Sc₄SbN₂S (P6̄m2) by DFT-r2SCAN => plasma frequency 3.83 eV, Fermi velocity vF (rms) 4.00 ×10⁵ m/s, product of resistivity and mean free path 14.6 ×10⁻¹⁶ Ω m², minimum unscreened plasma frequency 1.76 eV, maximum plasma energy ħω_p 4.52 eV, ρλ product along the best axis 10.8 ×10⁻¹⁶ Ω m²